Calculated properties

Task: estimate the HSE06 + spin-orbit coupling result for p-type transport in MoMgCa2N4 [Pmn2_1].
Answer: Seebeck coefficient S at T = 300 K and doping concentration 1e+18 cm⁻³ 637 uV/K, Seebeck coefficient S at T = 300 K and doping concentration 1e+19 cm⁻³ 439 uV/K, Seebeck coefficient S at T = 300 K and doping concentration 1e+20 cm⁻³ 244 uV/K and Seebeck coefficient S at T = 300 K and doping concentration 1e+21 cm⁻³ 88 uV/K

Q: What does r2SCAN + spin-orbit coupling give for conduction electrons in AlYbLiF6 [P-31c] (remark: The undoped crystal's own electrons and holes change the coefficient by 10 μV/K or more up to 10²⁰ per cm³ at 300 K, up to 10²⁰ at 600 K and up to 10²⁰ at 900 K, and the second set's often at heavier doping and lower temperature too. Those values hang on the overlap, and on giving electrons and holes the same relaxation time. r2SCAN can close a real gap. HSE06 gives these bands a gap of 2.28 eV)?
A: The Seebeck coefficient S at T = 300 K and doping concentration 1e+18 cm⁻³ is -37 uV/K, the Seebeck coefficient S at T = 300 K and doping concentration 1e+19 cm⁻³ is -36 uV/K, the Seebeck coefficient S at T = 300 K and doping concentration 1e+20 cm⁻³ is -35 uV/K and the Seebeck coefficient S at T = 300 K and doping concentration 1e+21 cm⁻³ is -17 uV/K.

Q: What does HSE06 + spin-orbit coupling give for p-type transport in In4S3 [Pnnm]?
A: The Seebeck coefficient S at T = 300 K and doping concentration 1e+18 cm⁻³ is 403 uV/K, the Seebeck coefficient S at T = 300 K and doping concentration 1e+19 cm⁻³ is 214 uV/K, the Seebeck coefficient S at T = 300 K and doping concentration 1e+20 cm⁻³ is 90 uV/K and the Seebeck coefficient S at T = 300 K and doping concentration 1e+21 cm⁻³ is 22 uV/K.

Task: estimate the r2SCAN + spin-orbit coupling result for holes in SrRh2(P2O7)2 [P-1].
Answer: Seebeck coefficient S at T = 300 K and doping concentration 1e+18 cm⁻³ 686 uV/K, Seebeck coefficient S at T = 300 K and doping concentration 1e+19 cm⁻³ 488 uV/K, Seebeck coefficient S at T = 300 K and doping concentration 1e+20 cm⁻³ 290 uV/K and Seebeck coefficient S at T = 300 K and doping concentration 1e+21 cm⁻³ 95 uV/K

Q: What does r2SCAN + spin-orbit coupling give for conduction electrons in SnCdCu2Te4 [I-42m] (remark: The undoped crystal's own electrons and holes change the coefficient by 10 μV/K or more up to 10¹⁹ per cm³ at 300 K, up to 10¹⁹ at 600 K and up to 10²⁰ at 900 K, and the second set's often at heavier doping and lower temperature too. Those values hang on the gap, and on giving electrons and holes the same relaxation time. r2SCAN usually makes a gap too narrow. HSE06 gives these bands a gap of 0.51 eV)?
A: The Seebeck coefficient S at T = 300 K and doping concentration 1e+18 cm⁻³ is -114 uV/K, the Seebeck coefficient S at T = 300 K and doping concentration 1e+19 cm⁻³ is -155 uV/K and the Seebeck coefficient S at T = 300 K and doping concentration 1e+20 cm⁻³ is -56 uV/K.

Task: estimate the HSE06 + spin-orbit coupling result for conduction electrons in Bi3Ba4NaO12 [Im-3m].
Answer: Seebeck coefficient S at T = 300 K and doping concentration 1e+18 cm⁻³ -353 uV/K, Seebeck coefficient S at T = 300 K and doping concentration 1e+19 cm⁻³ -168 uV/K and Seebeck coefficient S at T = 300 K and doping concentration 1e+20 cm⁻³ -48 uV/K

Q: What does r2SCAN + spin-orbit coupling give for conduction electrons in anticotunnite Na2S?
A: The Seebeck coefficient S at T = 300 K and doping concentration 1e+18 cm⁻³ is -333 uV/K, the Seebeck coefficient S at T = 300 K and doping concentration 1e+19 cm⁻³ is -151 uV/K and the Seebeck coefficient S at T = 300 K and doping concentration 1e+20 cm⁻³ is -42 uV/K.

Task: estimate the r2SCAN + spin-orbit coupling result for p-type transport in Al2Sr2O5 [Ima2].
Answer: Seebeck coefficient S at T = 300 K and doping concentration 1e+18 cm⁻³ 600 uV/K, Seebeck coefficient S at T = 300 K and doping concentration 1e+19 cm⁻³ 402 uV/K, Seebeck coefficient S at T = 300 K and doping concentration 1e+20 cm⁻³ 205 uV/K and Seebeck coefficient S at T = 300 K and doping concentration 1e+21 cm⁻³ 45 uV/K

Task: estimate the HSE06 + spin-orbit coupling result for conduction electrons in AuKF4 [I4/mcm].
Answer: Seebeck coefficient S at T = 300 K and doping concentration 1e+18 cm⁻³ -724 uV/K, Seebeck coefficient S at T = 300 K and doping concentration 1e+19 cm⁻³ -526 uV/K, Seebeck coefficient S at T = 300 K and doping concentration 1e+20 cm⁻³ -330 uV/K and Seebeck coefficient S at T = 300 K and doping concentration 1e+21 cm⁻³ -145 uV/K

Task: estimate the r2SCAN + spin-orbit coupling result for conduction electrons in GaHgSbTe [R3m] (remark: The undoped crystal's own electrons and holes change the coefficient by 10 μV/K or more up to 10¹⁸ per cm³ at 300 K, up to 10¹⁹ at 600 K and up to 10¹⁹ at 900 K, and the second set's often at heavier doping and lower temperature too. Those values hang on the gap, and on giving electrons and holes the same relaxation time. r2SCAN can close a real gap. HSE06 gives these bands a gap of 0.01 eV).
Answer: Seebeck coefficient S at T = 300 K and doping concentration 1e+18 cm⁻³ -104 uV/K, Seebeck coefficient S at T = 300 K and doping concentration 1e+19 cm⁻³ -63 uV/K and Seebeck coefficient S at T = 300 K and doping concentration 1e+20 cm⁻³ -55 uV/K

Task: estimate the HSE06 + spin-orbit coupling result for electrons in HfW2O8 [P-3m1].
Answer: Seebeck coefficient S at T = 300 K and doping concentration 1e+18 cm⁻³ -504 uV/K, Seebeck coefficient S at T = 300 K and doping concentration 1e+19 cm⁻³ -308 uV/K, Seebeck coefficient S at T = 300 K and doping concentration 1e+20 cm⁻³ -137 uV/K and Seebeck coefficient S at T = 300 K and doping concentration 1e+21 cm⁻³ -47 uV/K

Q: What does r2SCAN + spin-orbit coupling give for p-type transport in Bi4Au3La3 [I-43d] (remark: The undoped crystal's own electrons and holes change the coefficient by 10 μV/K or more up to 10¹⁸ per cm³ at 300 K, up to 10²⁰ at 600 K and up to 10²⁰ at 900 K, and the second set's often at heavier doping and lower temperature too. Those values, of which some even have their sign reversed, hang on the gap, and on giving electrons and holes the same relaxation time. r2SCAN usually makes a gap too narrow. HSE06 gives these bands a gap of 0.49 eV)?
A: The Seebeck coefficient S at T = 300 K and doping concentration 1e+18 cm⁻³ is 613 uV/K, the Seebeck coefficient S at T = 300 K and doping concentration 1e+19 cm⁻³ is 431 uV/K, the Seebeck coefficient S at T = 300 K and doping concentration 1e+20 cm⁻³ is 240 uV/K and the Seebeck coefficient S at T = 300 K and doping concentration 1e+21 cm⁻³ is 77 uV/K.

Q: What does r2SCAN + spin-orbit coupling give for p-type transport in Ta2Cd2O7 [Fd-3m]?
A: The Seebeck coefficient S at T = 300 K and doping concentration 1e+18 cm⁻³ is 773 uV/K, the Seebeck coefficient S at T = 300 K and doping concentration 1e+19 cm⁻³ is 574 uV/K, the Seebeck coefficient S at T = 300 K and doping concentration 1e+20 cm⁻³ is 376 uV/K and the Seebeck coefficient S at T = 300 K and doping concentration 1e+21 cm⁻³ is 176 uV/K.

Q: What does hybrid DFT (HSE06) give for electrons in SmAsO4 [I41/amd]?
A: The Seebeck coefficient S at T = 300 K and doping concentration 1e+18 cm⁻³ is -392 uV/K, the Seebeck coefficient S at T = 300 K and doping concentration 1e+19 cm⁻³ is -202 uV/K and the Seebeck coefficient S at T = 300 K and doping concentration 1e+20 cm⁻³ is -63 uV/K.

Q: What does HSE06 + spin-orbit coupling give for electrons in LaNbO3(TeO3) [P-1] (remark: The electrons are so heavy that they may hop rather than move in bands, which the calculation assumes)?
A: The Seebeck coefficient S at T = 300 K and doping concentration 1e+18 cm⁻³ is -707 uV/K, the Seebeck coefficient S at T = 300 K and doping concentration 1e+19 cm⁻³ is -508 uV/K, the Seebeck coefficient S at T = 300 K and doping concentration 1e+20 cm⁻³ is -309 uV/K and the Seebeck coefficient S at T = 300 K and doping concentration 1e+21 cm⁻³ is -108 uV/K.

Task: estimate the HSE06 + spin-orbit coupling result for conduction electrons in Zn2Ba2P2O [C2/m].
Answer: Seebeck coefficient S at T = 300 K and doping concentration 1e+18 cm⁻³ -378 uV/K, Seebeck coefficient S at T = 300 K and doping concentration 1e+19 cm⁻³ -189 uV/K and Seebeck coefficient S at T = 300 K and doping concentration 1e+20 cm⁻³ -57 uV/K

Task: estimate the HSE06 + spin-orbit coupling result for conduction electrons in Y2GeO7C [P-1].
Answer: Seebeck coefficient S at T = 300 K and doping concentration 1e+18 cm⁻³ -430 uV/K, Seebeck coefficient S at T = 300 K and doping concentration 1e+19 cm⁻³ -237 uV/K, Seebeck coefficient S at T = 300 K and doping concentration 1e+20 cm⁻³ -84 uV/K and Seebeck coefficient S at T = 300 K and doping concentration 1e+21 cm⁻³ -34 uV/K

Task: estimate the r2SCAN + spin-orbit coupling result for p-type transport in ZnSiO3 ilmenite.
Answer: Seebeck coefficient S at T = 300 K and doping concentration 1e+18 cm⁻³ 813 uV/K, Seebeck coefficient S at T = 300 K and doping concentration 1e+19 cm⁻³ 615 uV/K, Seebeck coefficient S at T = 300 K and doping concentration 1e+20 cm⁻³ 417 uV/K and Seebeck coefficient S at T = 300 K and doping concentration 1e+21 cm⁻³ 228 uV/K

Q: What does r2SCAN + spin-orbit coupling give for conduction electrons in TaAg3Te4 [P-43m] (remark: The undoped crystal's own electrons and holes change the coefficient by 10 μV/K or more up to 10¹⁸ per cm³ at 900 K, and the second set's often at heavier doping and lower temperature too. Those values hang on the gap, and on giving electrons and holes the same relaxation time. r2SCAN usually makes a gap too narrow. HSE06 gives these bands a gap of 1.75 eV)?
A: The Seebeck coefficient S at T = 300 K and doping concentration 1e+18 cm⁻³ is -618 uV/K, the Seebeck coefficient S at T = 300 K and doping concentration 1e+19 cm⁻³ is -420 uV/K, the Seebeck coefficient S at T = 300 K and doping concentration 1e+20 cm⁻³ is -227 uV/K and the Seebeck coefficient S at T = 300 K and doping concentration 1e+21 cm⁻³ is -64 uV/K.

Task: estimate the HSE06 + spin-orbit coupling result for electrons in Lu2Si2O7 [P43212].
Answer: Seebeck coefficient S at T = 300 K and doping concentration 1e+18 cm⁻³ -392 uV/K, Seebeck coefficient S at T = 300 K and doping concentration 1e+19 cm⁻³ -202 uV/K and Seebeck coefficient S at T = 300 K and doping concentration 1e+20 cm⁻³ -63 uV/K

Q: What does r2SCAN + spin-orbit coupling give for conduction electrons in Bi2Mg2Ba [P-3m1] (remark: The undoped crystal's own electrons and holes change the coefficient by 10 μV/K or more up to 10¹⁸ per cm³ at 600 K and up to 10¹⁹ at 900 K, and the second set's often at heavier doping and lower temperature too. Those values hang on the gap, and on giving electrons and holes the same relaxation time. r2SCAN usually makes a gap too narrow. HSE06 gives these bands a gap of 0.50 eV)?
A: The Seebeck coefficient S at T = 300 K and doping concentration 1e+18 cm⁻³ is -526 uV/K, the Seebeck coefficient S at T = 300 K and doping concentration 1e+19 cm⁻³ is -330 uV/K, the Seebeck coefficient S at T = 300 K and doping concentration 1e+20 cm⁻³ is -150 uV/K and the Seebeck coefficient S at T = 300 K and doping concentration 1e+21 cm⁻³ is -41 uV/K.

Task: estimate the r2SCAN + spin-orbit coupling result for conduction electrons in GaH2P3O10·2H2O [P2/c].
Answer: Seebeck coefficient S at T = 300 K and doping concentration 1e+18 cm⁻³ -407 uV/K, Seebeck coefficient S at T = 300 K and doping concentration 1e+19 cm⁻³ -216 uV/K and Seebeck coefficient S at T = 300 K and doping concentration 1e+20 cm⁻³ -70 uV/K

Task: estimate the r2SCAN + spin-orbit coupling result for conduction electrons in BiSrO3 [R-3c] (remark: The undoped crystal's own electrons and holes change the coefficient by 10 μV/K or more up to 10²¹ per cm³ at 300 K, up to 10²¹ at 600 K and up to 10²¹ at 900 K, and the second set's often at heavier doping and lower temperature too. Those values, of which some even have their sign reversed, hang on the overlap, and on giving electrons and holes the same relaxation time. r2SCAN can close a real gap. HSE06 gives these bands no gap).
Answer: Seebeck coefficient S at T = 300 K and doping concentration 1e+18 cm⁻³ 5 uV/K, Seebeck coefficient S at T = 300 K and doping concentration 1e+19 cm⁻³ 5 uV/K, Seebeck coefficient S at T = 300 K and doping concentration 1e+20 cm⁻³ 5 uV/K and Seebeck coefficient S at T = 300 K and doping concentration 1e+21 cm⁻³ 5 uV/K

Q: What does HSE06 + spin-orbit coupling give for conduction electrons in Sr3TeSe2 [P-3m1]?
A: The Seebeck coefficient S at T = 300 K and doping concentration 1e+18 cm⁻³ is -484 uV/K, the Seebeck coefficient S at T = 300 K and doping concentration 1e+19 cm⁻³ is -289 uV/K, the Seebeck coefficient S at T = 300 K and doping concentration 1e+20 cm⁻³ is -116 uV/K and the Seebeck coefficient S at T = 300 K and doping concentration 1e+21 cm⁻³ is -30 uV/K.